Simulation summary

| Compound | Symmetry | Case | Theory | V/N [Å3/atom] |
|---|---|---|---|---|
| SrCaSb | I4/mmm | under 8 GPa | GGA-PBEsol | 28 |
| Ca4N2BrI | R-3m | - | B3LYP+SOC | 22 |
| CuSn2 | Fm-3m | - | HSE | 22 |
| SnCSi6 | P-42m | - | DFT-LDA | 18 |
| Ga8P7As | F-43m | - | r²SCAN+D4 | 20 |
| RbHS | Cmcm | under 1.5 GPa | PET-OMat-S+D3(BJ) (machine-learned potential) | 23 |
| ZrPtS3Se | Cm | - | optB88-vdW | 22 |
| Ba2Sr2Mg4Si3Ge | I4mm | - | r²SCAN | 27 |